{"compound": "gaseous Ga(OH)(Me-amd)2", "system": "name: bis(N,N'-dimethylacetamidinato)(hydroxo)gallium", "method": "ωB97M-V//ωB97X-D3(BJ)", "remark": "not checked against measurements", "IE_v [eV]": 7.47, "first adiabatic ionization energy [eV]": 7.01}
{"compound": "AlN(10-10) with OH on every surface Al and H on every surface N, one per atom", "system": "reaction O-H* + InMe3 → O-InMe2* + CH4 (first ligand exchange), 0.93 nm² cell", "method": "transition-state theory on RPBE//r²SCAN+rVV10", "remark": "r2SCAN+rVV10 missed its lab check on barriers", "log10 of the gas-surface reaction rate in s⁻¹ per free site at a reactant gas pressure of 1 Torr and 100 °C": -10.9, "log10 of the gas-surface reaction rate in s⁻¹ per free site at a reactant gas pressure of 1 Torr and 200 °C": -8.7, "log10 of the gas-surface reaction rate in s⁻¹ per free site at a reactant gas pressure of 1 Torr and 300 °C": -7.3, "log10 of the gas-surface reaction rate in s⁻¹ per free site at a reactant gas pressure of 1 Torr and 400 °C": -6.3}
{"compound": "polar orthorhombic (Pca21) ZrO2 with Mg on 6.25% of the cation sites and Mo on 6.25% of the cation sites", "system": "stress-free, one quasi-random Zr28Mg2Mo2O64 cell", "method": "r²SCAN+rVV10", "effective coordination number of Mg": 6.1, "average length of bonds to Mg [Å]": 2.140, "effective coordination number of Zr": 6.6, "average length of bonds to Zr [Å]": 2.138, "effective coordination number of Mo": 6.0, "average length of bonds to Mo [Å]": 1.953}
{"compound": "hydroxylated (-111) surface of monoclinic HfO2 with 2.3 terminal and 2.3 bridging OH groups per nm²", "system": "C atom (in C8H19HfO3; bonded to 3 H and C; one of 6 alike) of the adsorbed product of the step O-Hf(OtBu)3* + H2O → O-Hf(OH)(OtBu)2* + tBuOH (earlier: Hf(OtBu)4 binds at O-H and loses OtBu as tBuOH), coverage 0.76 per nm²", "method": "r²SCAN ΔSCF on r²SCAN+rVV10 geometries", "remark": "not checked against measurements; the product may have lower forms", "core-level C 1s binding-energy shift (relative to C bonded to 3 H and C in gaseous Hf(OtBu)4) [eV]": 0.29, "initial-state part of the C 1s shift (relative to C bonded to 3 H and C in gaseous Hf(OtBu)4) [eV]": 0.93, "final-state (screening) part of the C 1s shift (relative to C bonded to 3 H and C in gaseous Hf(OtBu)4) [eV]": -0.64}
{"compound": "indium gallium oxide (amorphous, 1 In per 1 Ga)", "system": "13 non-hydroxyl O atoms (those within 4 Å of the defect) at interstitial H (charge +1; as a hydroxyl; nearest metals In at 2.5 Å, Ga at 2.7 Å, In at 2.7 Å, In at 2.8 Å and Ga at 2.9 Å)", "method": "DFT (r2SCAN)", "remark": "not checked against measurements; a learned potential made the glass; without the cell's charged background, about 0.2 eV higher per unit of positive charge", "mean initial-state ΔEB(O 1s) relative to the same atoms with no defect [eV]": 0.05}
{"compound": "MoSi2(110) surface step SiBr2(a) → SiBr(a) + Br(a) (tetragonal phase, Mo/Si-terminated)", "method": "optB88-vdW//rev-vdW-DF2", "remark": "not checked against measurements", "reaction energy at infinite separation of the adsorbed species [eV]": -0.09}
{"compound": "F-transfer step from adsorbed CF2 to the Mo(110) surface, CF2* → CF* + F*", "method": "harmonic transition-state theory on RPBE//rev-vdW-DF2", "remark": "no saddle, as the path falls straight to the products", "log10 k_fwd (s⁻¹) at 200 °C": 12.1, "log10 k_fwd (s⁻¹) at 300 °C": 12.2, "log10 k_fwd (s⁻¹) at 400 °C": 12.3, "log₁₀(k_−1/s⁻¹), reverse step, per site with θ = 1 for each reacting adsorbate, T = 300 °C": -8.1}
{"compound": "amorphous Ga-Zn oxide (Ga:Zn = 1:5)", "system": "O atom (bonded to 1 Ga and 2 Zn; 3.92 Å from the defect) at interstitial H (charge +1; as a hydroxyl; nearest metals Zn at 2.3 Å, Zn at 2.3 Å, Zn at 2.5 Å, Zn at 2.6 Å and Zn at 2.6 Å)", "method": "DFT (r2SCAN)", "remark": "such values missed their lab check; a learned potential made the glass", "¹⁷O quadrupolar coupling constant C_Q [MHz]": 3.30, "asymmetry parameter η of the electric field gradient tensor": 0.69}
{"compound": "wurtzite ZnO(10-10) hydroxylated to 3.0 terminal and 3.0 bridging OH plus 3.0 adsorbed H2O per nm²", "system": "Si atom (in Cl5Si2; bonded to 2 Cl and Si, and to O of the surface) of the adsorbed product of the step O-H* + Si2Cl6 → O-Si(SiCl3)Cl2* + HCl (SiCl3 = trichlorosilyl), coverage 0.75 per nm²", "method": "HSE06 ΔSCF on r²SCAN+rVV10 geometries", "remark": "not checked against measurements; the product may have lower forms", "Si 2p3/2 core-level shift with respect to Si bound to 3 Cl and another Si in gaseous Si2Cl6 [eV]": -2.09}
{"compound": "monoclinic zirconium dioxide", "system": "Y-on-Zr substitution, charge +1, spin 1, about C1 symmetry, nucleus: Zr with 7 O at 2.09 to 2.17 Å, 2.17 Å from the atom with the most spin", "method": "hybrid DFT (HSE06)", "remark": "a lower, rearranged state exists; the isotropic part is numerically unsure by about 3 MHz; the isotropic part lacks core polarization", "⁹¹Zr Fermi contact term A_iso [MHz]": 12.9}
{"compound": "amorphous Si4O5N2", "system": "reaction Si-N + HBr → Si-Br + H-N of one molecule with one Si-N bond, at one 1.73 Å bond picked as typical, with the attacked Si bonded to 2 O and 2 N, and the leaving N to 3 Si at angles of 123° and 125° to the bond", "method": "r²SCAN+rVV10", "remark": "barely checked against measurements; a learned potential made the glass; probably about 0.2 eV too low, to judge by coupled cluster on molecules; the attacked bond doesn't fully break", "transition-state energy relative to the gas-phase molecule and pristine glass [eV]": 1.44, "energy barrier relative to the most stable pre-reaction complex at the bond [eV]": 0.58}
{"compound": "indium zinc oxide (amorphous, 1 In per 1 Zn)", "system": "O atom (bonded to 4 In; 3.36 Å from the defect) at an O vacancy holding two H (charge +2; as one H on metal and a hydroxyl; the missing O was bonded to 2 In and 2 Zn; nearest metals Zn at 1.9 Å, In at 2.1 Å, Zn at 2.6 Å, In at 3.0 Å and In at 3.6 Å)", "method": "DFT (r2SCAN)", "remark": "not checked against measurements; a learned potential made the glass; without the cell's charged background, about 0.2 eV higher per unit of positive charge; with the core hole its sign may differ", "initial-state O 1s binding energy relative to the average for oxygen in the defect-free film [eV]": 0.07, "initial-state oxygen 1s core-electron binding energy minus that of the same atom without the defect [eV]": -0.01}
{"compound": "gallium(III) phosphide", "system": "Os-on-Ga substitution, net spin 1 μB at charge 0 and 2 μB at charge -1", "method": "DFT (r2SCAN)", "remark": "the spin is unsure; this method missed its lab check", "transition level ε(0/−) measured from the VBM [eV]": 1.29, "transition level ε(0/−) measured down from the CBM [eV]": 0.56}
{"compound": "RhCl on the Si-terminated RhSi(011) surface (MnP type, axes b < a < c) with a precoverage of 15.2 Si per nm²", "system": "1.58 nm² cell", "method": "RPBE//rev-vdW-DF2", "remark": "the same calculation in rev-vdW-DF2 missed its lab check on clean surfaces; the surface itself rearranges", "reaction energy of formation from solid rhodium, gaseous HCl and gaseous H2 [eV]": -1.59}
{"compound": "cubic yttria", "space_group": "Ia-3, cubic", "system": "Y vacancy defect, on the Y site with 6 O neighbours at a mean 2.28 Å, net spin 1 μB at charge -2 and 0 μB at charge -3", "method": "HSE06 + one-dimensional multiphonon theory", "remark": "one charge is never the lowest (negative U); the carrier changes its orbital on the way; the host also self-traps holes; from an extrapolated curve; near or past the s-wave limit, so it only shows fast capture; such values missed their lab check badly, and real capture can be far faster", "direct multiphonon-emission cross section for valence-band hole capture at room temperature, q = -3 [cm²]": 4.8e-14, "direct multiphonon-emission cross section for valence-band hole capture at 150 K, q = -3 [cm²]": 6.7e-14, "direct multiphonon-emission cross section for valence-band hole capture at 450 K, q = -3 [cm²]": 4.2e-14, "nonradiative hole capture coefficient at room temperature, direct multiphonon emission, for a centre initially in charge state -3 [cm³/s]": 3.3e-07, "Ea of the hole-capture cross-section σp(T) around 300 K (initial charge state q = -3) [eV]": -0.01}
{"compound": "interstitial Ni in amorphous ZrSiO4", "system": "Fermi level at mid-gap", "method": "HSE06 on r²SCAN geometries", "remark": "not checked against measurements; a learned potential made the glass", "minimum-energy charge state q [e]": 2}
{"compound": "hydroxylated anatase TiO2(001), with 4.7 terminal OH per nm²", "system": "Ti atom (in C4H13N2OTi; bonded to O and 2 N, and to O of the surface) of the adsorbed product of the step O-Ti(NMe2)3* + OH → O-Ti(NMe2)2(OH)* + NMe2 (earlier: Ti(NMe2)4 binds at O-H and loses NMe2 as HNMe2), coverage 0.78 per nm²", "method": "PBEsol ΔSCF on r²SCAN+rVV10 geometries", "remark": "not checked against measurements; the real surface's full reconstruction is left out; the product may have lower forms; less sure for a transition metal in a compound", "core-level Ti 2p3/2 binding-energy shift (relative to Ti bonded to 4 N in gaseous Ti(NMe2)4) [eV]": 0.86}
{"compound": "the reaction Al(CH3)3* → Al(CH3)2* + CH3* on Al/Sc-terminated Al3Sc(111) precovered with 4.3 N(CH3)2 per nm²", "system": "1.16 nm² cell", "method": "rev-vdW-DF2", "remark": "this method missed its lab check on clean surfaces' barriers; the saddle has no imaginary mode on a rigid slab; the layer rearranges into a higher form than its reference, and a lower one may exist; the barrier may be too low, as DFT didn't follow the whole path", "transition-state energy relative to the separately adsorbed products [eV]": 1.34, "energy of the activated complex relative to the reactant in the gas phase [eV]": 0.36}
{"compound": "one adsorbed magnesium atom at a step with a triangular microfacet (B type) on the (111) surface of rhodium", "method": "transition-state theory on r²SCAN+rVV10 with PBEsol's prefactor", "remark": "this method missed its lab check on barriers; the slab's magnetism may be an artefact", "rate constant k(25 °C) per path for terrace hops [s⁻¹]": 7e+10}
{"compound": "4H-SiC", "space_group": "P63mc", "system": "Pd on Si's site, 4H polytype, hexagonal (h) Si site, charge +2, no free-carrier scattering, 1e20 defects/cm³", "method": "HSE06 (partly with r²SCAN force constants) + T-matrix and Boltzmann transport", "remark": "the same calculation in r2SCAN missed its lab check on dopants that give free carriers; the defect's scattering is probably a little low; from a small supercell, whose images affect the defect strongly", "κ_lat perpendicular to c at room temperature [W/(m·K)]": 177, "lattice contribution to the thermal conductivity in the c direction at room temperature [W/(m·K)]": 155}
{"compound": "beta-gallium(III) oxide", "space_group": "C2/m, monoclinic", "system": "Zn-on-Ga substitution adjacent to a Ca-on-Ga substitution, charge -1, spin 1/2, on the Ga site with 4 O at a mean 1.84 Å and the Ga site with 6 O at a mean 2.00 Å, about C1 symmetry, nucleus: Ga with 4 O at 1.81 to 1.86 Å, 1.86 Å from the atom with the most spin", "method": "r²SCAN on HSE06 geometries", "e²qQ/h for ⁶⁹Ga [MHz]": 26.5, "spin density integrated over the atom's Voronoi cell [electrons]": -0.006}
{"compound": "thermal ALD of CoSi2 on Co/Si-terminated CoSi2(110) from Co(EtCp)2, then SiCl4, then H2", "system": "doses: 10 Pa for 2 s then 100 Pa for 10 s then 100 Pa for 10 s, with 5 s purges", "method": "a mean-field microkinetic model on r²SCAN+rVV10//rev-vdW-DF2 (worse than guessing on published processes)", "remark": "this model missed its lab check; growth from the precursor alone may be false; the model has no sink for the precursor's carbon, so any that stays limits growth; some by-products' volatility is assumed; no growth of CoSi2; that may be false, as this functional puts deposition too far uphill; not yet steady", "net growth per cycle (GPC) of Co at 200 °C [atoms/nm²]": 0.030, "net growth per cycle (GPC) of Si at 200 °C [atoms/nm²]": 0.00}
{"compound": "ordered Hf0.5Zr0.5O2", "space_group": "Pc, monoclinic", "system": "La-on-Zr substitution adjacent to a La-on-Zr substitution, polar orthorhombic phase, Hf and Zr in alternate (001) planes, charge -1, spin 1/2, about C1 symmetry, nucleus: O with 1 O at 2.06 Å, 2 Hf at 2.17 to 2.36 Å and 2 Zr at 2.23 to 2.27 Å, 2.06 Å from the atom with the most spin", "method": "DD-PBE0 on HSE06 geometries", "remark": "this charge is never the stable one", "¹⁷O hyperfine coupling (Axx + Ayy + Azz)/3 [MHz]": -72.8, "axial component of the ¹⁷O hyperfine tensor, (A∥ − A_iso)/2 [MHz]": -65.6, "oxygen-17 quadrupole coupling constant (QCC) [MHz]": -6.29, "spin density integrated over the atom's Voronoi cell [electrons]": 0.402}
{"compound": "aluminium phosphide", "space_group": "F-43m, cubic", "system": "in tension along [100], other stresses relaxed", "method": "DFT (r2SCAN)", "remark": "past the first instability in r2SCAN", "dilatation at 32.5% applied strain in tension [%]": 19.4, "dilatation at 35% applied strain in tension [%]": 21.2, "dilatation at 37.5% applied strain in tension [%]": 21.5, "dilatation at 40% applied strain in tension [%]": 21.2}
{"compound": "HfNF2* → HfNF* + F* on Hf/N-terminated HfN(100)", "method": "harmonic transition-state theory on rev-vdW-DF2", "remark": "this method missed its lab check on barriers", "log10 k_fwd (s⁻¹) at 200 °C": 0.3, "log10 k_fwd (s⁻¹) at 300 °C": 2.6, "log10 k_fwd (s⁻¹) at 400 °C": 4.1, "log₁₀(k_−1/s⁻¹), reverse step, per site with θ = 1 for each reacting adsorbate, T = 300 °C": 5.1}
{"compound": "tungsten", "space_group": "Pm-3n, cubic", "system": "substitutional Sn, the lowest of the inequivalent sites", "method": "DFT (r2SCAN)", "remark": "not checked against measurements", "solution energy of Sn relative to bulk Sn [eV]": 1.60}
{"compound": "hydroxylated α-Al2O3(0001), with 15.3 bridging OH per nm²", "system": "reaction O-H* + Ta(NtBu)(NMe2)3 → O-Ta(NtBu)(NMe2)2* + HNMe2 (first ligand exchange), 1.37 nm² cell", "method": "r²SCAN+rVV10", "remark": "not checked against measurements; includes a rearrangement after desorption; other bonds change too", "ΔE_des (gaseous product) [eV]": -1.21}
{"compound": "hydrogen interstitial defect in a-In-Sn-O, In/Sn = 5/1", "system": "155-atom sample no. 1", "method": "hybrid DFT (HSE06)", "remark": "a learned potential made the glass; the activation energy is too high, to judge by measurements on In-Ga-Zn oxides", "long-range diffusion barrier relative to the most stable site, q = +1 [eV]": 1.39}
{"compound": "Si–O bond cleavage in SiF3-OPO(OH)2 (phosphosilicate glass model cluster) via acidic hydrolysis with aqueous H3O⁺", "system": "3 further explicit waters, etchant at 1 mol/L, associative path", "method": "ωB97M-V/C-PCM//B3LYP-D4", "remark": "this method missed its lab check; probably too high, as the hydronium must stay beside the bond", "free energy of intermediate 1 (adduct) at 25 °C with respect to the separated reactants [kJ mol⁻¹]": 12.4}
{"compound": "indium zinc oxide (amorphous, 2 In per 1 Zn)", "system": "O atom (bonded to 2 In and 2 Zn; 3.70 Å from the defect) at an O vacancy (charge +2; the missing O was bonded to 3 In; nearest metals In at 1.9 Å, In at 2.2 Å, In at 2.5 Å, In at 3.0 Å and In at 3.2 Å)", "method": "DFT (r2SCAN)", "remark": "such values missed their lab check; a learned potential made the glass", "¹⁷O quadrupolar coupling constant C_Q [MHz]": -3.01, "asymmetry parameter η of the electric field gradient tensor": 0.16}
{"compound": "Si dangling bond with three N back-bonds where As replaces the Si, near the Si3N4/GaN interface on the polar faces", "system": "1.0 Å into the amorphous Si3N4 from interface 2, the N face, (000-1), of GaN against Si3N4", "method": "DFT (r2SCAN)", "remark": "one site in one model; one charge is only metastable; the glass itself may hold the carrier; includes a wider rearrangement of the stack; the same calculation in HSE06 missed its lab check", "trap energy ET − EV for the +1/0 transition, with respect to the GaN valence band [eV]": -0.13, "trap energy ET − EV for the -1/-2 transition, with respect to the GaN valence band [eV]": 2.83}
{"compound": "bare GaN(10-10)", "system": "C atom (in C6H16NSi; bonded to H, 2 C and N; one of 2 alike) of reacted SiH3(NiPr2) (split into C6H16NSi (on Ga and N) and H (on Ga)), coverage 1.01 per nm²", "method": "PBEsol ΔSCF on r²SCAN+rVV10 geometries", "remark": "its lab check passed, but had no case like this; other products may be lower", "C 1s binding energy (referenced to the vacuum level of the adsorbate-free surface, calibrated to one measured line) [eV]": 291.46}